Computed values

With transition-state theory on rev-vdW-DF2//r²SCAN+rVV10 (no better than guessing on published processes), we obtain for the initial uptake of tricarbonyl(2,3-dimethylbutadiene)ruthenium after the inhibitor pyridine (100 Pa; a full layer wherever it stays) on clean TiN(100) versus NH2/NH-terminated amorphous Si3N4 (4.3 and 4.3 nm⁻², respectively) (p_precursor = 10 Pa) (remark: this method missed its lab check on sticking probabilities; first steps on ideal surfaces, not a film's selectivity; one patch of a glass that a learned potential made; the slab has a lower form; this approach missed its lab check on selectivity; uptake on TiN(100) may be too low) a log10 of the uptake rate on TiN(100) over that on Si3N4 (150 °C) of -59.9, a log10 of the uptake rate on TiN(100) over that on Si3N4 (250 °C) of -49.0 and a log10 of the uptake rate on TiN(100) over that on Si3N4 (350 °C) of -41.7.